DFT results

Mg2Ni5CuB [No. 123] / r²SCAN / energy of formation -0.2 eV per atom
AgAlS$_{2}$ (silver thioaluminate) [P3m1] / r²SCAN / energy of formation -0.8 eV per atom
ThAu2In [Fm-3m] / GGA-PBE / energy of formation -0.7 eV per atom
CsSb$_{4}$O$_{6}$I [P6/mmm] / optB86b-vdW / energy of formation -1.4 eV per atom
Sr$_{9}$Sb$_{2}$Se$_{6}$ [P-31m] / r2SCAN+rVV10 / energy of formation -2.0 eV per atom
BN (boron nitride) [Fmm2] / r2SCAN+D4 / energy of formation -1.4 eV per atom [measured: BN (h-BN (graphite-like hexagonal)): formation enthalpy = -250.6 kJ/mol, or -1.299 eV/atom (298 K, fluorine combustion calorimetry)]
V3W2Si3 [P63/mcm] / r²SCAN / energy of formation -0.3 eV per atom
PbP$_{2}$O$_{7}$ [R-3] / r2SCAN+rVV10 / energy of formation -2.0 eV per atom